L12 YAl3 (Pm-3m) by AM05 → average DOS within approximately ±0.2 eV of the Fermi level 0.311 states/eV per atom, Fermi-surface average of v_F 7.880 10⁵ m/s
ordered ZrVGe₀.₅Si₀.₅ (#99) by PET-OMat-S (machine-learned potential) → frequency of the lowest Γ-point optical mode (negative values denote imaginary frequencies) 129.1 1/cm
Pb₂SbVO₆ (#38) by DFT-PBEsol → mass per unit volume 8.791 g cm⁻³, avg. NN distance r_NN 2.063 angstrom, unit-cell parameter a 8.075 angstrom, b-axis lattice constant 5.625 angstrom, c lattice constant 5.682 angstrom, mean bond length between the V site and its 4 nearest neighbours 1.956 angstrom
rutile-type SiO₂, +2.4% uniaxial strain along [110] by DFT-PBE → ΔE vs. the undeformed cell 6.471 meV atom⁻¹, σ (uniaxial, tension positive) 10.84 GPa
WHfLi₂O₆ (#146), -4.5% uniaxial strain along [0001] by DFT-PBE (remark: doubtful) → hole effective mass m_h* harmonically averaged over directions 3.528 m_e
VLuO₃ (#221), on the lattice of PrVO3 by hybrid DFT (HSE06) (remark: doubtful) → total magnetic moment per atom 0.4 μB/atom
Sc₂BeP₂S (#187), at 3 GPa by DFT (r2SCAN) → volume change -4.012 %
rocksalt MgSe (#225) by DFT (r2SCAN) → average high-frequency dielectric constant 5.759, mean long-wavelength refractive index 2.400, optical anisotropy Δn (n_e − n_o) 0.000; vs experiment: electronic permittivity 5.95 (rock-salt), refractive index 2.44 (rock salt, at 589 nm)
Ni3CoAl6 (P3m1) by PET-OMat-S (machine-learned potential) → single-crystal elastic constant C44 82.92 GPa
c-BN by DFT-PBE → electron effective mass 0.39 m_e
HfZr3O8 (P-4m2), -0.8% uniaxial strain along [001] by DFT-PBE → ΔE vs. the undeformed cell 0.654 meV atom⁻¹, σ (uniaxial, tension positive) -2.109 GPa
ordered Zn₀.₇₅Hg₀.₂₅Te (#215), at 2 GPa by HSE06@PBE → calculated band gap 1.7 eV
ordered Ba₀.₅Sr₀.₅ZrO₃ (#38), -2.4% uniaxial strain along [001] by DFT (LDA) → electron effective mass 0.46 m_e
Cd₂AsBr (#156) by DFT-PBE → average volume per atom 33 A^3/atom
WZrTe₈ (#89), +2% biaxial strain in the (110) plane by DFT-PBE → average DOS within approximately ±0.2 eV of the Fermi level 0.293 states/eV per atom
MnGa2PbO6 (P-6m2) by DFT-PBE (remark: doubtful: it includes the strain energy of another functional's geometry) → enthalpy of formation -1.2 eV atom⁻¹
SnSi₂Ge₃ (#119), -1.5% biaxial strain in the (001) plane by DFT-PBEsol → frequency of the lowest Γ-point optical mode (negative values denote imaginary frequencies) 55.07 1/cm
CoZnTe2 (R-3m) by MACE-MPA-0 (machine-learned potential) → enthalpy of formation -0.1 eV atom⁻¹
SiAl₇ (#123) by PET-OMat-S (machine-learned potential) (remark: without LO-TO splitting) → maximum zone-center phonon frequency (no LO-TO splitting) 319 1/cm
ordered Mg₀.₂₅Zn₀.₇₅F₂ (#71) by DFT (r2SCAN) → average volume per atom 11 A^3/atom
Cu₃LiO₂ (#166), at 2.5 GPa by DFT-PBEsol → electron effective mass 1.19 m_e
VMnSr₂O₆ (#123) by DFT-PBEsol → total magnetic moment per atom 0.3 μB/atom
hexagonal VSi₂, -1.5% uniaxial strain along [11-20] by rev-vdW-DF2 → calculated band gap 0.0 eV; vs experiment: unstrained VSi2 (P6222): band gap 0 eV (a metal, no gap)
Al₄PtVTi₂ (#47), at 4 GPa by PW91 → average DOS within approximately ±0.2 eV of the Fermi level 0.627 states/eV per atom, spin polarization P close to the Fermi level 48.98 %, max. atomic spin moment m_s 0.984 Bohr magnetons